First-principles data

Crystal, Symmetry, System, Theory, Remark, Result
L12 Al3Lu, -, "orientation-averaged, single crystal, diffuse surface scattering (p = 0)", r2SCAN + spin-orbit coupling + a Boltzmann size-effect model, not checked against measurements; its bulk resistivity comes from a calculation that missed its lab check, thin-film resistivity at 295 K (5 nm thick) 18.8 μΩ cm; thin-film resistivity at 295 K (10 nm thick) 13.2 μΩ cm; thin-film resistivity at 295 K (20 nm thick) 10.1 μΩ cm; thin-film resistivity at 295 K (50 nm thick) 8.15 μΩ cm
hcp Zn, P63/mmc, "(11-20) top surface, current along [1-100], single crystal with fully diffuse surfaces", r2SCAN + a Boltzmann size-effect model, -, thin-film resistivity at 295 K (5 nm thick) 21.6 μΩ cm; thin-film resistivity at 295 K (10 nm thick) 14.2 μΩ cm; thin-film resistivity at 295 K (20 nm thick) 10.3 μΩ cm
Au2 Si2 Y1, I4/mmm, "(110) surface orientation, in-plane transport direction orthogonal to [1-11], no grain boundaries, purely diffuse surface scattering", r2SCAN + a Boltzmann size-effect model, not checked against measurements; its bulk resistivity comes from a calculation that missed its lab check, thin-film resistivity at 295 K (5 nm thick) 34.2 μΩ cm; thin-film resistivity at 295 K (10 nm thick) 26.5 μΩ cm; thin-film resistivity at 295 K (20 nm thick) 22.3 μΩ cm
Ru1 Sc1 Si1, Pnma, "(010)-oriented single crystal, current direction [100], completely diffuse boundary scattering at the surfaces", r2SCAN + a Boltzmann size-effect model, not checked against measurements; its bulk resistivity comes from a calculation that missed its lab check, thin-film resistivity at 295 K (5 nm thick) 165 μΩ cm; thin-film resistivity at 295 K (10 nm thick) 148 μΩ cm; thin-film resistivity at 295 K (20 nm thick) 140 μΩ cm
Ag2 Ge2 Sr1, I4/mmm, "orientation-averaged, single crystal, diffuse surface scattering (p = 0)", r2SCAN + spin-orbit coupling + a Boltzmann size-effect model, not checked against measurements; its bulk resistivity comes from a calculation that missed its lab check, thin-film resistivity at 295 K (5 nm thick) 29.0 μΩ cm; thin-film resistivity at 295 K (10 nm thick) 21.5 μΩ cm; thin-film resistivity at 295 K (20 nm thick) 17.4 μΩ cm; thin-film resistivity at 295 K (50 nm thick) 14.9 μΩ cm
MgAg2Cd, Fm-3m, "(110) top surface, current in that plane and perpendicular to [1-10], single crystal with fully diffuse surfaces", r2SCAN + a Boltzmann size-effect model, not checked against measurements; its bulk resistivity comes from a calculation that missed its lab check, thin-film resistivity at 295 K (5 nm thick) 9.97 μΩ cm; thin-film resistivity at 295 K (10 nm thick) 7.64 μΩ cm; thin-film resistivity at 295 K (20 nm thick) 6.20 μΩ cm
Mg1 P1 Pd5, P4/mmm, "(101) surface orientation, in-plane transport direction orthogonal to [010], no grain boundaries, purely diffuse surface scattering", r2SCAN + a Boltzmann size-effect model, not checked against measurements; its bulk resistivity comes from a calculation that missed its lab check, thin-film resistivity at 295 K (5 nm thick) 29.9 μΩ cm; thin-film resistivity at 295 K (10 nm thick) 20.1 μΩ cm; thin-film resistivity at 295 K (20 nm thick) 14.8 μΩ cm
Ag1 In1 Li2, F-43m, "(111) surface orientation, in-plane transport direction orthogonal to [10-1], no grain boundaries, purely diffuse surface scattering", r2SCAN + a Boltzmann size-effect model, not checked against measurements; its bulk resistivity comes from a calculation that missed its lab check, thin-film resistivity at 295 K (5 nm thick) 17.7 μΩ cm; thin-film resistivity at 295 K (10 nm thick) 12.8 μΩ cm; thin-film resistivity at 295 K (20 nm thick) 10.2 μΩ cm
Pd2 Ta1, Immm, "orientation-averaged, single crystal, diffuse surface scattering (p = 0)", RPBE + a Boltzmann size-effect model, not checked against measurements; its bulk resistivity comes from a calculation that missed its lab check, thin-film resistivity at 295 K (5 nm thick) 32.7 μΩ cm; thin-film resistivity at 295 K (10 nm thick) 26.0 μΩ cm; thin-film resistivity at 295 K (20 nm thick) 22.5 μΩ cm; thin-film resistivity at 295 K (50 nm thick) 20.3 μΩ cm
tetragonal YC2, -, "(001) surface orientation, in-plane transport direction orthogonal to [100], no grain boundaries, purely diffuse surface scattering", r2SCAN + a Boltzmann size-effect model, not checked against measurements; its bulk resistivity comes from a calculation that missed its lab check, thin-film resistivity at 295 K (5 nm thick) 30.4 μΩ cm; thin-film resistivity at 295 K (10 nm thick) 24.0 μΩ cm; thin-film resistivity at 295 K (20 nm thick) 20.6 μΩ cm
C11b WSi2, -, "(100) surface orientation, in-plane transport direction orthogonal to [010], no grain boundaries, purely diffuse surface scattering", r2SCAN + a Boltzmann size-effect model, not checked against measurements; its bulk resistivity comes from a calculation that missed its lab check, thin-film resistivity at 295 K (5 nm thick) 18.9 μΩ cm; thin-film resistivity at 295 K (10 nm thick) 14.7 μΩ cm; thin-film resistivity at 295 K (20 nm thick) 12.2 μΩ cm
C16 CuAl2, -, "(001) surface orientation, in-plane transport direction orthogonal to [100], no grain boundaries, purely diffuse surface scattering", r2SCAN + a Boltzmann size-effect model, not checked against measurements; its bulk resistivity comes from a calculation that missed its lab check, thin-film resistivity at 295 K (5 nm thick) 18.9 μΩ cm; thin-film resistivity at 295 K (10 nm thick) 12.1 μΩ cm; thin-film resistivity at 295 K (20 nm thick) 8.57 μΩ cm
Ga1 Li2 Pt1, F-43m, "(111)-oriented single crystal, current direction [10-1], completely diffuse boundary scattering at the surfaces", r2SCAN + a Boltzmann size-effect model, not checked against measurements; its bulk resistivity comes from a calculation that missed its lab check, thin-film resistivity at 295 K (5 nm thick) 16.0 μΩ cm; thin-film resistivity at 295 K (10 nm thick) 12.3 μΩ cm; thin-film resistivity at 295 K (20 nm thick) 10.4 μΩ cm
B11 TiCu, -, "orientation-averaged, single crystal, diffuse surface scattering (p = 0)", RPBE + a Boltzmann size-effect model, not checked against measurements; its bulk resistivity comes from a calculation that missed its lab check, thin-film resistivity at 295 K (5 nm thick) 30.8 μΩ cm; thin-film resistivity at 295 K (10 nm thick) 25.0 μΩ cm; thin-film resistivity at 295 K (20 nm thick) 22.1 μΩ cm; thin-film resistivity at 295 K (50 nm thick) 20.4 μΩ cm
cubic TiC, -, "orientation-averaged, single crystal, diffuse surface scattering (p = 0)", PBEsol + a Boltzmann size-effect model, not checked against measurements; its bulk resistivity comes from a calculation that missed its lab check, thin-film resistivity at 295 K (5 nm thick) 33.8 μΩ cm; thin-film resistivity at 295 K (10 nm thick) 23.7 μΩ cm; thin-film resistivity at 295 K (20 nm thick) 18.0 μΩ cm; thin-film resistivity at 295 K (50 nm thick) 14.4 μΩ cm
B1 Ta1, Cmcm, "(100) surface orientation, in-plane transport direction orthogonal to [001], no grain boundaries, purely diffuse surface scattering", r2SCAN + a Boltzmann size-effect model, not checked against measurements; its bulk resistivity comes from a calculation that missed its lab check, thin-film resistivity at 295 K (5 nm thick) 18.1 μΩ cm; thin-film resistivity at 295 K (10 nm thick) 13.4 μΩ cm; thin-film resistivity at 295 K (20 nm thick) 10.8 μΩ cm
B2 Co1 W2, Immm, "(011) surface orientation, in-plane transport direction orthogonal to [100], no grain boundaries, purely diffuse surface scattering", r2SCAN + a Boltzmann size-effect model, not checked against measurements; its bulk resistivity comes from a calculation that missed its lab check, thin-film resistivity at 295 K (5 nm thick) 34.3 μΩ cm; thin-film resistivity at 295 K (10 nm thick) 28.0 μΩ cm; thin-film resistivity at 295 K (20 nm thick) 24.7 μΩ cm
AuCd-type MoIr, -, "orientation-averaged, single crystal, diffuse surface scattering (p = 0)", r2SCAN + a Boltzmann size-effect model, not checked against measurements; its bulk resistivity comes from a calculation that missed its lab check; the phonons aren't converged, thin-film resistivity at 295 K (5 nm thick) 18.6 μΩ cm; thin-film resistivity at 295 K (10 nm thick) 14.9 μΩ cm; thin-film resistivity at 295 K (20 nm thick) 13.0 μΩ cm; thin-film resistivity at 295 K (50 nm thick) 11.9 μΩ cm
Ge2 Lu1 Ni2, I4/mmm, "(110)-oriented single crystal, current direction [1-11], completely diffuse boundary scattering at the surfaces", r2SCAN + a Boltzmann size-effect model, not checked against measurements; its bulk resistivity comes from a calculation that missed its lab check, thin-film resistivity at 295 K (5 nm thick) 27.2 μΩ cm; thin-film resistivity at 295 K (10 nm thick) 23.3 μΩ cm; thin-film resistivity at 295 K (20 nm thick) 21.2 μΩ cm
D022 Al3Ti, I4/mmm, "(101) top surface, current along [010], single crystal with fully diffuse surfaces, D022 structure", r2SCAN + a Boltzmann size-effect model, not checked against measurements; its bulk resistivity comes from a calculation that missed its lab check, thin-film resistivity at 295 K (5 nm thick) 27.1 μΩ cm; thin-film resistivity at 295 K (10 nm thick) 18.6 μΩ cm; thin-film resistivity at 295 K (20 nm thick) 13.9 μΩ cm
L12 TaIr3, Pm-3m, "averaged over orientations, single crystal with fully diffuse surfaces", PBEsol + a Boltzmann size-effect model, not checked against measurements; its bulk resistivity comes from a calculation that missed its lab check, thin-film resistivity at 295 K (5 nm thick) 19.9 μΩ cm; thin-film resistivity at 295 K (10 nm thick) 14.3 μΩ cm; thin-film resistivity at 295 K (20 nm thick) 11.2 μΩ cm; thin-film resistivity at 295 K (50 nm thick) 9.15 μΩ cm
Heusler MgNi2In, Fm-3m, "(111) top surface, current in that plane and perpendicular to [10-1], single crystal with fully diffuse surfaces", r2SCAN + a Boltzmann size-effect model, not checked against measurements; its bulk resistivity comes from a calculation that missed its lab check, thin-film resistivity at 295 K (5 nm thick) 14.8 μΩ cm; thin-film resistivity at 295 K (10 nm thick) 10.7 μΩ cm; thin-film resistivity at 295 K (20 nm thick) 8.52 μΩ cm
Mg2 Ni3 P1, R-3m, "(0001) surface orientation, in-plane transport direction orthogonal to [11-20], no grain boundaries, purely diffuse surface scattering", r2SCAN + a Boltzmann size-effect model, not checked against measurements; its bulk resistivity comes from a calculation that missed its lab check, thin-film resistivity at 295 K (5 nm thick) 45.1 μΩ cm; thin-film resistivity at 295 K (10 nm thick) 35.2 μΩ cm; thin-film resistivity at 295 K (20 nm thick) 30.0 μΩ cm
Ti3B4, Immm, "(111) top surface, current in that plane and perpendicular to [1-10], single crystal with fully diffuse surfaces", r2SCAN + a Boltzmann size-effect model, not checked against measurements; its bulk resistivity comes from a calculation that missed its lab check, thin-film resistivity at 295 K (5 nm thick) 43.8 μΩ cm; thin-film resistivity at 295 K (10 nm thick) 31.8 μΩ cm; thin-film resistivity at 295 K (20 nm thick) 25.3 μΩ cm
Al5Mo, R-3c, "(10-11) top surface, current along [-12-10], single crystal with fully diffuse surfaces", r2SCAN + a Boltzmann size-effect model, not checked against measurements; its bulk resistivity comes from a calculation that missed its lab check, thin-film resistivity at 295 K (5 nm thick) 44.5 μΩ cm; thin-film resistivity at 295 K (10 nm thick) 32.7 μΩ cm; thin-film resistivity at 295 K (20 nm thick) 26.4 μΩ cm
Ca1 Ge2 Ni2, I4/mmm, "(111) surface orientation, in-plane transport direction orthogonal to [1-10], no grain boundaries, purely diffuse surface scattering", r2SCAN + a Boltzmann size-effect model, not checked against measurements; its bulk resistivity comes from a calculation that missed its lab check, thin-film resistivity at 295 K (5 nm thick) 27.2 μΩ cm; thin-film resistivity at 295 K (10 nm thick) 21.6 μΩ cm; thin-film resistivity at 295 K (20 nm thick) 18.9 μΩ cm
B2 MgAg, -, "orientation-averaged, single crystal, diffuse surface scattering (p = 0)", PBEsol + a Boltzmann size-effect model, not checked against measurements; its bulk resistivity comes from a calculation that missed its lab check, thin-film resistivity at 295 K (5 nm thick) 11.8 μΩ cm; thin-film resistivity at 295 K (10 nm thick) 8.00 μΩ cm; thin-film resistivity at 295 K (20 nm thick) 5.90 μΩ cm; thin-film resistivity at 295 K (50 nm thick) 4.53 μΩ cm
N1 Re3, P-6m2, "(10-11)-oriented single crystal, current direction [-12-10], completely diffuse boundary scattering at the surfaces", r2SCAN + a Boltzmann size-effect model, not checked against measurements; its bulk resistivity comes from a calculation that missed its lab check, thin-film resistivity at 295 K (5 nm thick) 27.0 μΩ cm; thin-film resistivity at 295 K (10 nm thick) 21.9 μΩ cm; thin-film resistivity at 295 K (20 nm thick) 19.2 μΩ cm
H-phase Ti2AlN, -, "orientation-averaged, single crystal, diffuse surface scattering (p = 0)", r2SCAN + a Boltzmann size-effect model, not checked against measurements; its bulk resistivity comes from a calculation that missed its lab check, thin-film resistivity at 295 K (5 nm thick) 32.2 μΩ cm; thin-film resistivity at 295 K (10 nm thick) 25.3 μΩ cm; thin-film resistivity at 295 K (20 nm thick) 21.7 μΩ cm; thin-film resistivity at 295 K (50 nm thick) 19.6 μΩ cm
CrB-type CaSi, -, "(001)-oriented single crystal, current direction [100], completely diffuse boundary scattering at the surfaces", r2SCAN + a Boltzmann size-effect model, not checked against measurements; its bulk resistivity comes from a calculation that missed its lab check, thin-film resistivity at 295 K (5 nm thick) 74.5 μΩ cm; thin-film resistivity at 295 K (10 nm thick) 57.5 μΩ cm; thin-film resistivity at 295 K (20 nm thick) 48.3 μΩ cm
L21 Ru2NbAl, -, "orientation-averaged, single crystal, diffuse surface scattering (p = 0)", RPBE + a Boltzmann size-effect model, "not checked against measurements; its bulk resistivity comes from a calculation that missed its lab check; it has a gap in HSE06, so may be no metal", thin-film resistivity at 295 K (5 nm thick) 140 μΩ cm; thin-film resistivity at 295 K (10 nm thick) 93.2 μΩ cm; thin-film resistivity at 295 K (20 nm thick) 66.6 μΩ cm; thin-film resistivity at 295 K (50 nm thick) 48.7 μΩ cm
rock-salt NbC, Fm-3m, "(110)-oriented single crystal, current direction [1-10], completely diffuse boundary scattering at the surfaces", r2SCAN + a Boltzmann size-effect model, not checked against measurements; its bulk resistivity comes from a calculation that missed its lab check, thin-film resistivity at 295 K (5 nm thick) 34.0 μΩ cm; thin-film resistivity at 295 K (10 nm thick) 28.8 μΩ cm; thin-film resistivity at 295 K (20 nm thick) 26.5 μΩ cm